Computed values

When an O atom (bonded to 4 In; 3.48 Å from the defect) at interstitial H (charge +1; as a hydroxyl; nearest metals Zn at 2.4 Å, Zn at 2.6 Å, In at 2.7 Å, In at 2.9 Å and In at 2.9 Å) in non-crystalline In-Zn oxide of metal composition In:Zn = 2:1 is calculated with HSE06 on r2SCAN geometries (remark: such values missed their lab check; a learned potential made the glass), the ¹⁷O NMR quadrupolar coupling parameter C_Q is 2.39 MHz.
When the reaction GaCl3(g) → GaCl2* + Cl* (dissociative adsorption; GaCl2 goes to the As atom and Cl to the Ga atom) at two bonded surface atoms (bare Ga and bare As) on clean GaAs(111)A-(2×2) surface (1.66 nm² supercell) is calculated with RPBE//r2SCAN+rVV10 (remark: not checked against measurements), the adsorption energy before reaction (negative if bound) is -0.60 eV and the reaction energy at the most stable site found, from separated reactants to product is 1.07 eV.